{"formula": "Cd2OTe", "sg": "I-42d, #122", "xc": "Boltzmann equation in r2SCAN+rVV10", "remark": "without scattering by electrons", "lattice thermal conductivity anisotropy ratio κ_max/κ_min at 300 K (BTE, r2SCAN)": 1.09, "lowest principal lattice thermal conductivity at 300 K from the phonon Boltzmann equation with r2SCAN force constants [W/mK]": 1.88, "direction-averaged lattice thermal conductivity κL at 300 K from dispersion-corrected r2SCAN [W/mK]": 1.99}
{"formula": "La4Ti3O12", "sg": "R-3, #148", "xc": "Boltzmann equation in the hybrid HSE06", "wave-like tunneling fraction of κL at 300 K from the Boltzmann transport equation with HSE06 [%]": 26.52, "ratio of maximum to minimum directional lattice thermal conductivity at 300 K from the Boltzmann transport equation with HSE06": 1.11, "κL along the lowest-κ direction at 300 K (HSE06, BTE) [W/mK]": 2.40, "average phonon broadening relative to mode frequency at 300 K from the BTE with the HSE06 hybrid functional [%]": 3.57, "directionally averaged HSE06 κL at 300 K [W/mK]": 2.58}